formula, space group, system, method, remark, result
chalcopyrite CdGeAs2, I-42d, "Cr_Ge, 1 in every 8 substituted", r2SCAN, -, total spin magnetic moment of the cell 2 μB; maximum local spin moment 2.773 μB
TiGeO4, Pmc21, "neutral Ti vacancy, 24-atom cell", LDA, -, total spin magnetic moment of the cell 2 μB; maximum local spin moment 0.403 μB
tetragonal Cu2AgPSe4, I-42m, "Co_Cu, 1 in every 8 substituted", WC, -, total spin magnetic moment of the cell 2.074 μB; maximum local spin moment 1.669 μB
trigonal Ga4In2PAs5, P3m1, "Pb_In (next to 1 As and 3 P), 1 in every 8 substituted", GAM, "doubtful: the moment doesn't fit the electron count, so bands are partly filled on this k-mesh", total spin magnetic moment of the cell 0.556 μB; maximum local spin moment 0.065 μB
hexagonal GeSi5, P-6m2, "Ga_Si (site 2 of 5), 1 in every 40 substituted", mBEEF, "doubtful: the moment doesn't fit the electron count, so bands are partly filled on this k-mesh", total spin magnetic moment of the cell 0.556 μB; maximum local spin moment 0.065 μB
orthorhombic YLaO3, Pnma, "Ba_Y, 25% Ba doping", optB88-vdW, -, total spin magnetic moment of the cell 1 μB; maximum local spin moment 0.485 μB
tetragonal Pd9Cr2Sc, P4/mmm, "neutral Pd_Sc, 48-atom simulation cell", PBEsol, not the ground state; doubtful, total spin magnetic moment of the cell 21.14 μB
trigonal ordered Al0.5Ga0.5N, P3m1, "Zn_Ga, 1 in every 9 substituted", r2SCAN, "doubtful: the moment doesn't fit the electron count, so bands are partly filled on this k-mesh", total spin magnetic moment of the cell 0.851 μB; maximum local spin moment 0.123 μB
CsRb4I5, Immm, "Se substituting for I (site 1 of 3), 1 in 15", r2SCAN+D3(BJ)-ATM, -, total spin magnetic moment of the cell 1 μB; maximum local spin moment 0.863 μB
Y6ScGaN8, R-3m, "Si substituting for N (site 2 of 4), 1 in 24", r2SCAN, -, total spin magnetic moment of the cell 1 μB; maximum local spin moment 0.364 μB
B3 BeSe, -, "Ru_Be, 1 in every 27 substituted", r2SCAN+D3(BJ), -, total spin magnetic moment of the cell 2 μB; maximum local spin moment 1.302 μB
BiTaO4, P-1, "Re substituting for Ta (site 1 of 2), 1 in 4", PBEsol, -, total spin magnetic moment of the cell 2 μB; maximum local spin moment 0.874 μB
Cr2TaNbC4, R-3m, "W substituting for Nb, 1 in 4", AM05, "doubtful: the cells may differ in a second way, such as a distortion that only some of them made, so their differences needn't come from the stated change", total spin magnetic moment of the cell 12.07 μB
monoclinic TiZrThO6, Cm, "neutral V_Th, 36-atom simulation cell", PBEsol, -, total spin magnetic moment of the cell 4 μB; maximum local spin moment 0.517 μB
LiNbO3-type ZnGeO3, -, "Ni_Zn, 1 in every 8 substituted", r2SCAN, -, total spin magnetic moment of the cell 2 μB; maximum local spin moment 1.668 μB
rhombohedral AlIn3P3As, R3m, "neutral V_P (site 5 of 6), 48-atom simulation cell", r2SCAN+rVV10, "doubtful: the moment doesn't fit the electron count, so bands are partly filled on this k-mesh", total spin magnetic moment of the cell 0.875 μB; maximum local spin moment 0.150 μB